Computed values

Q: What does HSE06 on r2SCAN geometries give for a Ga atom (neighbours O at 1.82, 1.83 and 1.87 Å; H at 1.62 Å; nearest metal Ga at 3.05 Å; 1.62 Å from the defect) at an O vacancy holding one H (charge -1; as H on metal; the missing O was bonded to 1 In, 1 Ga and 1 Zn; nearest metals Ga at 1.8 Å, Zn at 1.9 Å, In at 2.6 Å, Ga at 2.8 Å and Ga at 3.4 Å) in amorphous InGaZnO4 of low density (5.53 g/cm³) (remark: such values missed their lab check; a learned potential made the glass; metals trap two of the electrons, and in HSE06 such forms are almost never as stable as charge +1)?
A: The quadrupole coupling C_Q of ⁷¹Ga is 11.2 MHz and the field-gradient asymmetry η is 0.40.

Q: What does r2SCAN molecular dynamics give for the recoil ejection of CH3 from the surface of α-cristobalite SiO2(101) with 2.4 OSiMe3 and 2.4 OH per nm² (kick along the outward normal to the group CH3 as a whole, which has 1 C-Si bond to the surface and whose C lies 1.00 Å below the highest atom, 1.63 nm² cell at 0 K, one trajectory after a recoil of 5.055 eV)?
A: The rise of the CH3 (at 108.26 fs) is 3.51 Å.